4H-carborundum [P63mc, #186], Se_{C}, 4H polytype, C(h) site, q = +2, no phonon-carrier scattering, defect concentration 1×10²⁰ cm⁻³, directionally averaged by HSE06 (partly with r²SCAN force constants) + T-matrix and Boltzmann transport (remark: the same calculation in r2SCAN missed its lab check on dopants that give free carriers; the defect's scattering is probably a little low) => lattice thermal conductivity at 300 K (with only the defect's force-constant change) 336 W/(m K)